Computed values

Within r2SCAN+rVV10, one Kr atom in glassy MgAl<sub>2</sub>O<sub>4</sub> (at the bottleneck of one simulation cell, centered 0.8 Å from the nearest atom of the unperturbed glass, shortest guest–host contact Kr···Al 2.43 Å) (remark: not checked against measurements; a learned potential made the glass; bonds of the glass change; a lower path may be missing) is found to have an E<sub>a</sub> for permeation (highest transition state on the easiest route through the glass vs. the free gas) of 5.80 eV, an activation energy for diffusion, from the most stable site to the top of the easiest path through the glass of 3.06 eV and a ΔZPE (permeation barrier) of 0.02 eV. One Kr atom in glassy MgSiO<sub>3</sub> was studied in r2SCAN on r2SCAN+rVV10 geometries (remark: not checked against measurements; a learned potential made the glass; in some cells a lower path may be missing, or counted from a lower form of the glass, or one of the path's saddles is unconfirmed, so the barrier may be too low), where its permeation energy barrier ΔE<sub>perm</sub> (top of the easiest pathway through the glass, with the free gas as zero), median value for 5 cells equals 4.51 eV and its activation energy for diffusion, from the most stable site to the top of the easiest path through the glass (median of 5 cells) equals 3.77 eV. Within r2SCAN on r2SCAN+rVV10 geometries, one NH3 molecule in glassy TiSi<sub>2</sub>O<sub>6</sub> (at one cell's bottleneck, in a ring of 3 Ti, 6 Si and 9 O atoms, centred 2.25 Å from the nearest atom of the undisturbed glass, closest contact H to O 1.79 Å) (remark: not checked against measurements; a learned potential made the glass; bonds of the glass change; counted from a lower form of the glass; a lower path may be missing) is found to have an E<sub>a</sub> for permeation (highest transition state on the easiest route through the glass vs. the free gas) of 0.60 eV and an activation energy for diffusion, from the most stable site to the top of the easiest path through the glass of 1.72 eV. One Kr atom in glassy InGaZnO<sub>4</sub> was studied in PBE0-D3(BJ) on r2SCAN+rVV10 geometries (remark: not checked against measurements; a learned potential made the glass; in some cells a lower path may be missing, or the gas only turns or shifts at the saddle, or one of the path's saddles is unconfirmed, so the barrier may be too low), where its permeation energy barrier ΔE<sub>perm</sub> (top of the easiest pathway through the glass, with the free gas as zero), median value for 5 cells equals 4.69 eV. Within PBE0-D3(BJ) on r2SCAN+rVV10 geometries, one HF molecule in amorphous GeSe2 (at one cell's bottleneck, in a ring of 13 Ge and 13 Se atoms, centred 2.9 Å from the nearest atom of the undisturbed glass, closest contact H to Se 2.40 Å) (remark: not checked against measurements; a learned potential made the glass) is found to have an E<sub>a</sub> for permeation (highest transition state on the easiest route through the glass vs. the free gas) of -0.13 eV and an activation energy for diffusion, from the most stable site to the top of the easiest path through the glass of 0.39 eV. Within rev-vdW-DF2 on r2SCAN+rVV10 geometries, one triplet O2 molecule in glassy Nb<sub>2</sub>O<sub>5</sub> (at one cell's bottleneck, in a ring of 7 Nb and 7 O atoms, centred 2.05 Å from the nearest atom of the undisturbed glass, closest contact O to O 2.31 Å) (remark: not checked against measurements; a learned potential made the glass; bonds of the glass change; the search can miss sites where the gas takes an electron or reacts) is found to have an E<sub>a</sub> for permeation (highest transition state on the easiest route through the glass vs. the free gas) of 1.55 eV and an activation energy for diffusion, from the most stable site to the top of the easiest path through the glass of 1.76 eV. Within rev-vdW-DF2 on r2SCAN+rVV10 geometries, one triplet O2 molecule in glassy CaMgSi<sub>2</sub>O<sub>6</sub> (at one cell's bottleneck, in a ring of 2 Ca, 4 Si and 6 O atoms, centred 1.47 Å from the nearest atom of the undisturbed glass, closest contact O to O 2.34 Å) (remark: not checked against measurements; a learned potential made the glass; bonds of the glass change; the search can miss sites where the gas takes an electron or reacts) is found to have an E<sub>a</sub> for permeation (highest transition state on the easiest route through the glass vs. the free gas) of 1.67 eV and an activation energy for diffusion, from the most stable site to the top of the easiest path through the glass of 1.25 eV. Within rev-vdW-DF2 on r2SCAN+rVV10 geometries, one Xe atom in Si<sub>46</sub>N<sub>32</sub>C<sub>26</sub>H<sub>28</sub> model of a-SiCN:H at 21 at% H (at one cell's bottleneck, in a ring of 10 Si, 6 C and 4 N atoms, centred 1.83 Å from the nearest atom of the undisturbed glass, closest contact Xe to H 2.49 Å) (remark: not checked against measurements; the glass is a bond-switching model) is found to have an E<sub>a</sub> for permeation (highest transition state on the easiest route through the glass vs. the free gas) of 1.63 eV. One triplet O2 molecule in glassy Hf<sub>2</sub>Si<sub>2</sub>O<sub>5</sub>N<sub>2</sub> (at the bottleneck of one simulation cell, centered 1.23 Å from the nearest atom of the unperturbed glass, shortest guest–host contact O···Hf 2.16 Å) was studied in PBE0-D3(BJ) on r2SCAN+rVV10 geometries (remark: not checked against measurements; a learned potential made the glass; bonds of the glass change; the search can miss sites where the gas takes an electron or reacts; for the intact gas, which may also react with the glass; what the saddle joins is unconfirmed; the gas is partly an ion, which semilocal DFT favours; some of the gas's spin passes to the glass; the top is approximate, as no saddle converged), where its E<sub>a</sub> for permeation (highest transition state on the easiest route through the glass vs. the free gas) equals 2.96 eV and its activation energy for diffusion, from the most stable site to the top of the easiest path through the glass equals 2.87 eV. Within PBE0-D3(BJ) on r2SCAN+rVV10 geometries, one Ar atom in amorphous GeO2 (remark: not checked against measurements; a learned potential made the glass) is found to have a permeation energy barrier ΔE<sub>perm</sub> (top of the easiest pathway through the glass, with the free gas as zero), median value for 5 cells of 1.08 eV and an activation energy for diffusion, from the most stable site to the top of the easiest path through the glass (median of 5 cells) of 1.30 eV. One Ar atom in glassy Ta<sub>3</sub>N<sub>5</sub> (at one cell's bottleneck, in a ring of 5 Ta and 5 N atoms, centred 1.68 Å from the nearest atom of the undisturbed glass, closest contact Ar to N 2.50 Å) was studied in r2SCAN+rVV10 (remark: not checked against measurements; a learned potential made the glass; bonds of the glass change; a lower path may be missing), where its E<sub>a</sub> for permeation (highest transition state on the easiest route through the glass vs. the free gas) equals 4.80 eV, its activation energy for diffusion, from the most stable site to the top of the easiest path through the glass equals 4.73 eV and its ΔZPE (permeation barrier) equals 0.04 eV. Within PBE0-D3(BJ) on r2SCAN+rVV10 geometries, one triplet O2 molecule in amorphous Y2O3 (at one cell's bottleneck, in a ring of 4 Y and 4 O atoms, centred 1.74 Å from the nearest atom of the undisturbed glass, closest contact O to O 2.08 Å) (remark: not checked against measurements; a learned potential made the glass; the search can miss sites where the gas takes an electron or reacts; for the intact gas, which may also react with the glass; the gas is partly an ion, which semilocal DFT favours; some of the gas's spin passes to the glass; the barrier is only a lower bound for its path) is found to have an E<sub>a</sub> for permeation (highest transition state on the easiest route through the glass vs. the free gas) of 2.08 eV and an activation energy for diffusion, from the most stable site to the top of the easiest path through the glass of 1.56 eV. One Kr atom in glassy Ga<sub>2</sub>O<sub>3</sub> (at one cell's bottleneck, in a ring of 6 Ga and 6 O atoms, centred 1.69 Å from the nearest atom of the undisturbed glass, closest contact Kr to O 2.55 Å) was studied in r2SCAN on r2SCAN+rVV10 geometries (remark: not checked against measurements; a learned potential made the glass; bonds of the glass change), where its E<sub>a</sub> for permeation (highest transition state on the easiest route through the glass vs. the free gas) equals 4.97 eV and its activation energy for diffusion, from the most stable site to the top of the easiest path through the glass equals 3.44 eV. Within r2SCAN+rVV10, one Kr atom in glassy Al<sub>3</sub>O<sub>3</sub>N (at the bottleneck of one simulation cell, centered 1.16 Å from the nearest atom of the unperturbed glass, shortest guest–host contact Kr···Al 2.45 Å) (remark: not checked against measurements; a learned potential made the glass; bonds of the glass change; the gas only turns or shifts at the saddle; a lower path may be missing) is found to have an E<sub>a</sub> for permeation (highest transition state on the easiest route through the glass vs. the free gas) of 6.50 eV, an activation energy for diffusion, from the most stable site to the top of the easiest path through the glass of 4.50 eV and a ΔZPE (permeation barrier) of 0.02 eV. One Cl2 molecule in amorphous SiO2 of ordinary density, built by bond switching was studied in r2SCAN+rVV10 (remark: not checked against measurements; the glass is a bond-switching model), where its permeation energy barrier ΔE<sub>perm</sub> (top of the easiest pathway through the glass, with the free gas as zero), median value for 5 cells equals 1.53 eV, its E<sub>top</sub> − E<sub>gas</sub> for permeation, ZPE included (highest point of the easiest path through the glass above the free-gas level, 5-cell median) equals 1.57 eV, its activation energy for diffusion, from the most stable site to the top of the easiest path through the glass (median of 5 cells) equals 1.85 eV and its ZPVE-corrected diffusion energy barrier (top of the easiest percolation path through the glass, lowest-energy site taken as zero, median over 5 cells) equals 1.88 eV. One H2 molecule in glassy Zr<sub>2</sub>Al<sub>2</sub>O<sub>7</sub> (at the bottleneck of one simulation cell, centered 1.3 Å from the nearest atom of the unperturbed glass, shortest guest–host contact H···O 1.61 Å) was studied in rev-vdW-DF2 on r2SCAN+rVV10 geometries (remark: not checked against measurements; a learned potential made the glass; bonds of the glass change; for the intact gas, which may also react with the glass; the gas reacts beyond the saddle), where its E<sub>a</sub> for permeation (highest transition state on the easiest route through the glass vs. the free gas) equals 2.40 eV and its activation energy for diffusion, from the most stable site to the top of the easiest path through the glass equals 1.73 eV.